First-principles data

* an Al vacancy near the interface of pseudomorphic Al0.5Ga0.5N on GaN(0001), 4.1 Å into the Al0.5Ga0.5N from interface 1, the Ga face, (0001), of GaN against Al0.5Ga0.5N, at a site bonded to 4 N: HSE (remark: one site in one model; this method missed its lab check) transition level above valence band of Al0.5Ga0.5N (-1/-2) 2.08 eV, transition level below conduction band of Al0.5Ga0.5N (-1/-2) 2.07 eV, transition level above valence band of GaN (-2/-3) 2.08 eV, transition level below conduction band of GaN (-2/-3) 1.13 eV, transition level above valence band of Al0.5Ga0.5N (-2/-3) 2.35 eV, transition level below conduction band of Al0.5Ga0.5N (-2/-3) 1.80 eV